DFT results

## C10H15LiO2S (P-1, triclinic)
r2SCAN+rVV10 results
effective electron mass at 2° to the a direction: 2.6 mₑ
electron effective mass in a direction tilted 16 degrees from the c axis: 27 mₑ

## Sr2Cu2Zn3 (C2/m, monoclinic)
r²SCAN results
intensity reflection coefficient at 450 nm: 52 %
intensity reflection coefficient at 550 nm: 56 %
intensity reflection coefficient at 633 nm: 63 %
intensity reflection coefficient at 650 nm: 65 %

## SrHgO2 (R-3m)
r²SCAN results
E_hull: 0.0 meV atom⁻¹
energy of cohesion: 3.84 eV/atom
ρ_calc: 6.58 g/cm3
ΔE_f with SOC: -1.864 eV/atom

## SrAg2HfF8 (Pmmm, orthorhombic)
r2SCAN shifted to the HSE06 gap results
long-wavelength refractive index: 1.58
high-frequency dielectric constant: 2.51
refractive index n (λ = 589 nm): 1.60
optical birefringence (λ → ∞): 0.008
birefringence (λ = 589 nm): 0.009
reciprocal dispersive power: 68

## Sr2Ir3CuSb4 (P-4m2, tetragonal)
r²SCAN results
Sb 5p electron count per atom (filled states): 3.6
antimony 5p band centre (filled states only, Fermi level at zero): -3.87 eV

## Sc5Ir2Au2 (Cmce, orthorhombic)
r²SCAN results
Sc 3d electron count per atom (filled states): 1.8
scandium 3d band centre (filled states only, Fermi level at zero): -2.35 eV
Ir 5d electron count per atom (filled states): 8.2
iridium 5d band centre (filled states only, Fermi level at zero): -2.99 eV
Au 5d electron count per atom (filled states): 9.6
gold 5d band centre (filled states only, Fermi level at zero): -5.14 eV

## Cs2AgBi (Cmcm, orthorhombic)
r2SCAN shifted to the HSE06 gap + spin-orbit coupling results
calculated absorption onset relative to the band gap: 0.38 eV
direct absorption onset at α = 10 μm⁻¹: 1.80 eV
589 nm absorption coefficient due to k-conserving transitions: 26 per μm
ideal PCE at 0.5 μm absorber thickness (direct transitions only): 22.4 %

## ordered Hf0.75Ti0.25Zn (P4/mmm, tetragonal)
r²SCAN results
abs(m_spin) on Ti (SOC): 0.30 Bohr magnetons

## SrZnIrO5 (C2/c, monoclinic)
r²SCAN results
total magnetic moment per atom: 0.00 Bohr magnetons per atom

## HfTi3Pd2 (P4mm)
r²SCAN results
plasma energy: 4.23 eV
RMS Fermi velocity: 4.34 ×10⁵ m/s
ρλ: 12.5 ×10⁻¹⁶ Ω m²
lowest Drude plasma frequency: 3.47 eV
plasma frequency along the direction where it is highest: 4.56 eV
best-axis ρλ: 10.9 ×10⁻¹⁶ Ω m²

## SrLa2Se4 (Pnma)
r2SCAN+rVV10 results
volume per atom: 29.7 Å^3/atom

## POF3 (P-3m1, trigonal)
r2SCAN+rVV10 results
valence-band hole effective mass within the ab plane: 31 mₑ